Calculated properties

orthorhombic Ba2HCl3 in Ibam | r2SCAN+rVV10 | volume per atom: 26.8 Å³ per atom
orthorhombic Zr3FeIr2ZnAl2 in Amm2 | r2SCAN meta-GGA | volume per atom: 16.8 Å³ per atom
hexagonal Ru5Si3 in P6_3/mcm | r2SCAN meta-GGA | volume per atom: 13.2 Å³ per atom
orthorhombic TmCrB4 in Pbam | r2SCAN meta-GGA | volume per atom: 9.6 Å³ per atom